BaRh2S6Si [C2, monoclinic] / r2SCAN / volume per atom 22.2 Å3/atom